Calculated properties

At the LDA level, NiCoAl4 in I422 shows a density of states within about 0.4 eV of the Fermi level of 0.496 states/eV per atom.

According to LDA, a CdSeTeZn(11-20) slab in R3m (6.3 Å slab) has an ionization energy of 5.56 eV.